DFT results

Q: What does r2SCAN+U give for La$_2$FeGaO$_6$ (lanthanum iron gallium oxide) [P2$_1$/c]?
A: The rms displacement along one axis at 298 K (La) is 0.072 Å, the rms displacement along one axis at 298 K (Fe) is 0.062 Å, the rms displacement along one axis at 298 K (Ga) is 0.059 Å and the rms displacement along one axis at 298 K (O) is 0.082 Å.

Q: What does r2SCAN+rVV10 give for MgS2O6F2 [P-3]?
A: The rms displacement along one axis at 298 K (Mg) is 0.116 Å, the rms displacement along one axis at 298 K (S) is 0.112 Å, the rms displacement along one axis at 298 K (O) is 0.137 Å and the rms displacement along one axis at 298 K (F) is 0.152 Å.

Q: What does r2SCAN+U give for LaCo$_3$Cr$_4$O$_{12}$ (lanthanum cobalt chromium oxide) [Im-3]?
A: The rms displacement along one axis at 298 K (La) is 0.059 Å, the rms displacement along one axis at 298 K (Co) is 0.058 Å, the rms displacement along one axis at 298 K (Cr) is 0.052 Å and the rms displacement along one axis at 298 K (O) is 0.070 Å.

Task: estimate the r2SCAN result for α-Na$_2$S$_2$ [P-62m].
Answer: rms displacement along one axis at 298 K (Na) 0.140 Å and rms displacement along one axis at 298 K (S) 0.129 Å

Task: estimate the r2SCAN result for Ti$_2$VC$_2$ (titanium vanadium carbide) [C2/m].
Answer: rms displacement along one axis at 298 K (Ti) 0.054 Å, rms displacement along one axis at 298 K (V) 0.058 Å and rms displacement along one axis at 298 K (C) 0.060 Å

Q: What does r2SCAN+U give for La$_2$BiNiO$_6$ (lanthanum bismuth nickel oxide) [P2$_1$/c]?
A: The rms displacement along one axis at 298 K (La) is 0.082 Å, the rms displacement along one axis at 298 K (Bi) is 0.070 Å, the rms displacement along one axis at 298 K (Ni) is 0.071 Å and the rms displacement along one axis at 298 K (O) is 0.097 Å.

Q: What does r2SCAN give for CrRhAs (chromium rhodium arsenide) [P-62m]?
A: The rms displacement along one axis at 298 K (Cr) is 0.086 Å, the rms displacement along one axis at 298 K (Rh) is 0.074 Å and the rms displacement along one axis at 298 K (As) is 0.072 Å.

Task: estimate the r2SCAN result for Sr$_2$YBiO$_6$ (strontium yttrium bismuth oxide) [P2$_1$/c].
Answer: rms displacement along one axis at 298 K (Sr) 0.088 Å, rms displacement along one axis at 298 K (Y) 0.064 Å, rms displacement along one axis at 298 K (Bi) 0.056 Å and rms displacement along one axis at 298 K (O) 0.094 Å

Q: What does r2SCAN+rVV10 give for GeSiTe3 [P-31m]?
A: The rms displacement along one axis at 298 K (Ge) is 0.135 Å, the rms displacement along one axis at 298 K (Si) is 0.115 Å and the rms displacement along one axis at 298 K (Te) is 0.120 Å.

Task: estimate the r2SCAN result for AlCrRhO$_6$ (aluminum chromium rhodium oxide) [P4$_2$nm].
Answer: rms displacement along one axis at 298 K (Al) 0.059 Å, rms displacement along one axis at 298 K (Cr) 0.059 Å, rms displacement along one axis at 298 K (Rh) 0.048 Å and rms displacement along one axis at 298 K (O) 0.065 Å

Task: estimate the r2SCAN result for La15GdO24 [C2].
Answer: rms displacement along one axis at 298 K (La) 0.070 Å, rms displacement along one axis at 298 K (Gd) 0.068 Å and rms displacement along one axis at 298 K (O) 0.088 Å

Task: estimate the r2SCAN result for CuCo$_4$GaS$_8$ (copper cobalt gallium sulfide) [F-43m].
Answer: rms displacement along one axis at 298 K (Cu) 0.088 Å, rms displacement along one axis at 298 K (Co) 0.061 Å, rms displacement along one axis at 298 K (Ga) 0.073 Å and rms displacement along one axis at 298 K (S) 0.068 Å

Task: estimate the r2SCAN result for ScFe6Ga6 [Immm].
Answer: rms displacement along one axis at 298 K (Sc) 0.093 Å, rms displacement along one axis at 298 K (Fe) 0.065 Å and rms displacement along one axis at 298 K (Ga) 0.081 Å

Q: What does r2SCAN+rVV10 give for PtGeO$_4$ [C2/m]?
A: The rms displacement along one axis at 298 K (Pt) is 0.066 Å, the rms displacement along one axis at 298 K (Ge) is 0.073 Å and the rms displacement along one axis at 298 K (O) is 0.078 Å.

Q: What does r2SCAN give for the Zr-Cu compound Zr$_3$Cu [P4/mmm]?
A: The rms displacement along one axis at 298 K (Zr) is 0.083 Å and the rms displacement along one axis at 298 K (Cu) is 0.122 Å.

Q: What does r2SCAN+rVV10 give for RuBi$_4$I$_2$ (ruthenium bismuth iodide) [I4/m]?
A: The rms displacement along one axis at 298 K (Ru) is 0.123 Å, the rms displacement along one axis at 298 K (Bi) is 0.144 Å and the rms displacement along one axis at 298 K (I) is 0.191 Å.

Q: What does r2SCAN+rVV10 give for Ba3SiO [Pnma]?
A: The rms displacement along one axis at 298 K (Ba) is 0.126 Å, the rms displacement along one axis at 298 K (Si) is 0.127 Å and the rms displacement along one axis at 298 K (O) is 0.113 Å.

Q: What does r2SCAN+rVV10 give for CsPrS2 [R-3m]?
A: The rms displacement along one axis at 298 K (Cs) is 0.132 Å, the rms displacement along one axis at 298 K (Pr) is 0.091 Å and the rms displacement along one axis at 298 K (S) is 0.099 Å.

Q: What does r2SCAN+rVV10 give for BaP (barium phosphide) [P-62m]?
A: The rms displacement along one axis at 298 K (Ba) is 0.107 Å and the rms displacement along one axis at 298 K (P) is 0.114 Å.

Task: estimate the r2SCAN+rVV10 result for Mg3CdTe4 [P-43m].
Answer: rms displacement along one axis at 298 K (Mg) 0.146 Å, rms displacement along one axis at 298 K (Cd) 0.153 Å and rms displacement along one axis at 298 K (Te) 0.134 Å

Q: What does r2SCAN give for NaCl-type TbS?
A: The rms displacement along one axis at 298 K (Tb) is 0.084 Å and the rms displacement along one axis at 298 K (S) is 0.078 Å.

Q: What does r2SCAN+rVV10 give for MnHfSe$_4$ (manganese hafnium selenide) [P2/m]?
A: The rms displacement along one axis at 298 K (Mn) is 0.092 Å, the rms displacement along one axis at 298 K (Hf) is 0.106 Å and the rms displacement along one axis at 298 K (Se) is 0.097 Å.

Task: estimate the r2SCAN+rVV10 result for RbNa$_2$Au$_3$As$_2$ (rubidium sodium gold arsenide) [R-3m].
Answer: rms displacement along one axis at 298 K (Rb) 0.138 Å, rms displacement along one axis at 298 K (Na) 0.174 Å, rms displacement along one axis at 298 K (Au) 0.132 Å and rms displacement along one axis at 298 K (As) 0.120 Å

Task: estimate the r2SCAN result for schafarzikite-type MgSb$_2$O$_4$.
Answer: rms displacement along one axis at 298 K (Mg) 0.090 Å, rms displacement along one axis at 298 K (Sb) 0.094 Å and rms displacement along one axis at 298 K (O) 0.108 Å

Q: What does r2SCAN give for Cu$_2$ZnSiS$_4$ [Pmn2$_1$]?
A: The rms displacement along one axis at 298 K (Cu) is 0.115 Å, the rms displacement along one axis at 298 K (Zn) is 0.104 Å, the rms displacement along one axis at 298 K (Si) is 0.080 Å and the rms displacement along one axis at 298 K (S) is 0.087 Å.

Q: What does r2SCAN+rVV10 give for Ba$_4$Gd$_2$Cd$_3$S$_{10}$ (barium gadolinium cadmium sulfide) [Cmc2$_1$]?
A: The rms displacement along one axis at 298 K (Ba) is 0.104 Å, the rms displacement along one axis at 298 K (Gd) is 0.093 Å, the rms displacement along one axis at 298 K (Cd) is 0.124 Å and the rms displacement along one axis at 298 K (S) is 0.103 Å.

Q: What does r2SCAN give for LiRhS$_4$ (lithium rhodium sulfide) [P2$_1$/c]?
A: The rms displacement along one axis at 298 K (Li) is 0.117 Å, the rms displacement along one axis at 298 K (Rh) is 0.061 Å and the rms displacement along one axis at 298 K (S) is 0.075 Å.

Q: What does r2SCAN+U give for La$_2$MnO$_6$ (lanthanum manganese oxide) [C2/c]?
A: The rms displacement along one axis at 298 K (La) is 0.077 Å, the rms displacement along one axis at 298 K (Mn) is 0.079 Å and the rms displacement along one axis at 298 K (O) is 0.107 Å.

Task: estimate the r2SCAN+U result for Ca4MnO5 [I4/m].
Answer: rms displacement along one axis at 298 K (Ca) 0.070 Å, rms displacement along one axis at 298 K (Mn) 0.099 Å and rms displacement along one axis at 298 K (O) 0.084 Å

Q: What does r2SCAN+U give for β-NaFeO$_2$?
A: The rms displacement along one axis at 298 K (Na) is 0.118 Å, the rms displacement along one axis at 298 K (Fe) is 0.084 Å and the rms displacement along one axis at 298 K (O) is 0.103 Å.

Q: What does r2SCAN give for Eu2PdSi3 [P6/mmm]?
A: The rms displacement along one axis at 298 K (Eu) is 0.085 Å, the rms displacement along one axis at 298 K (Pd) is 0.083 Å and the rms displacement along one axis at 298 K (Si) is 0.085 Å.

Q: What does r2SCAN give for the Er-Ag-Ga compound Er$_3$Ag$_3$Ga$_8$ [Immm]?
A: The rms displacement along one axis at 298 K (Er) is 0.087 Å, the rms displacement along one axis at 298 K (Ag) is 0.103 Å and the rms displacement along one axis at 298 K (Ga) is 0.093 Å.